First-principles data

formula, symmetry, system, functional, remark, result
TiIrGe, "P6̄m2, No. 187", under uniaxial strain of -0.75% in the [0001] direction, r2SCAN+SOC, -, DOS within ~0.2 eV of EF 0.619 states/eV per atom; mean Fermi velocity ⟨vF⟩ 4.440 10⁵ m/s; energy difference ΔE with respect to the unstrained lattice 0.855 meV per atom; axial stress under uniaxial loading (tensile positive) -2.546 GPa
La₂GaSn, "Amm2, No. 38", -, DFT (PBEsol), -, DOS within ~0.2 eV of EF 1.014 states/eV per atom; mean Fermi velocity ⟨vF⟩ 2.373 10⁵ m/s; Hill shear modulus 27.84 GPa; aggregate Young's modulus Y (VRH) 71.81 GPa; free-carrier plasma energy averaged over all directions 2.709 eV; direction-averaged ρλ 19.64 10⁻¹⁶ Ω m²
TiAg₂Ga, "P6₃/mmc, No. 194", -, DFT (r2SCAN), -, DOS within ~0.2 eV of EF 0.635 states/eV per atom
Ru₃NiAl₄, "Pmmm, No. 47", -, r2SCAN+rVV10, -, DOS within ~0.2 eV of EF 0.487 states/eV per atom
La₃AlO, "Pm3̄m, No. 221", "+2.25% shear, axes [110] and [001]", r2SCAN+D3(BJ), -, DOS within ~0.2 eV of EF 0.584 states/eV per atom; energy difference ΔE with respect to the unstrained lattice 1.393 meV per atom; stress in shear 0.815 GPa
MgAuZn₂, "I4̄m2, No. 119", -, DFT (PBEsol), -, DOS within ~0.2 eV of EF 0.243 states/eV per atom; mean Fermi velocity ⟨vF⟩ 10.71 10⁵ m/s; Hill shear modulus 26.51 GPa; aggregate Young's modulus Y (VRH) 72.63 GPa; C11 119.0 GPa; C12 72.45 GPa
rhodium aluminide, "Cmme, No. 67", -, r2SCAN+SOC, -, DOS within ~0.2 eV of EF 0.502 states/eV per atom
hexagonal tungsten monocarbide, -, under biaxial strain of -1.5% in the (112̄0) plane, r2SCAN+SOC, -, DOS within ~0.2 eV of EF 0.137 states/eV per atom; energy difference ΔE with respect to the unstrained lattice 13.87 meV per atom; average in-plane stress (tensile positive) -14.45 GPa
AuCu₃, "I4/mmm, No. 139", -, BEEF-vdW, -, DOS within ~0.2 eV of EF 0.296 states/eV per atom; mean Fermi velocity ⟨vF⟩ 10.58 10⁵ m/s
Mn₃Pd, "Pm3̄m, No. 221", -, optB88-vdW, -, DOS within ~0.2 eV of EF 1.327 states/eV per atom; mean Fermi velocity ⟨vF⟩ 3.128 10⁵ m/s; DOS spin polarization near EF 14.11 %; maximum site-projected spin moment 0.376 μB
Ti₃LiAl₂, "Cmmm, No. 65", cell parameters taken from Ti₃ZnAl₂, DFT (r2SCAN), -, DOS within ~0.2 eV of EF 0.989 states/eV per atom; free-carrier plasma energy averaged over all directions 4.031 eV; direction-averaged ρλ 10.34 10⁻¹⁶ Ω m²
Cu₂Ge, "Fm3̄m, No. 225", -, r2SCAN-L, -, DOS within ~0.2 eV of EF 0.392 states/eV per atom; mean Fermi velocity ⟨vF⟩ 10.12 10⁵ m/s
NiCo3, Pm-3m, on the lattice of MoCo3, LAK, "doubtful: a control may not isolate what it is meant to, or may not be quite as described", DOS within ~0.2 eV of EF 0.630 states/eV per atom; mean Fermi velocity ⟨vF⟩ 4.077 10⁵ m/s; DOS spin polarization near EF -62.25 %; maximum site-projected spin moment 2.087 μB
TiF, R-3m, -, HISS, -, DOS within ~0.2 eV of EF 0.234 states/eV per atom; mean Fermi velocity ⟨vF⟩ 1.424 10⁵ m/s
Zr₃NbGa₂C₂, "P3m1, No. 156", -, HSEsol, -, DOS within ~0.2 eV of EF 0.281 states/eV per atom
β-elemental tin, "I4₁/amd, No. 141", -, WC, -, DOS within ~0.2 eV of EF 0.484 states/eV per atom; mean Fermi velocity ⟨vF⟩ 12.47 10⁵ m/s
Ba2TaSnO6, P4/mmm, at 4 GPa, hybrid DFT (HSE06), -, DOS within ~0.2 eV of EF 0.083 states/eV per atom
CaZn₂SiAs, "I4mm, No. 107", -, hybrid DFT (HSE06), -, DOS within ~0.2 eV of EF 0.293 states/eV per atom
Mg4Rh2SnGe, P-6m2, -, optB88-vdW, -, DOS within ~0.2 eV of EF 0.355 states/eV per atom
V3W, Fm-3m, -, DFT (PBEsol), -, DOS within ~0.2 eV of EF 1.355 states/eV per atom; mean Fermi velocity ⟨vF⟩ 4.436 10⁵ m/s; free-carrier plasma energy averaged over all directions 8.030 eV; direction-averaged ρλ 4.131 10⁻¹⁶ Ω m²
Sn3Se4, C2/m, -, HSE12s+SOC, -, DOS within ~0.2 eV of EF 0.347 states/eV per atom
Mg2La2Cu2Si3Ge, C2, on the lattice of Mg2La2Ag2Si3Ge, r2SCAN+SOC, -, DOS within ~0.2 eV of EF 0.419 states/eV per atom
Ca₂Ag, "I4/mmm, No. 139", -, hybrid DFT (HSE06), -, DOS within ~0.2 eV of EF 0.731 states/eV per atom; mean Fermi velocity ⟨vF⟩ 5.208 10⁵ m/s
Co2HfSi2, I4/mmm, +2% biaxial strain in the (110) plane, LAK, -, DOS within ~0.2 eV of EF 0.396 states/eV per atom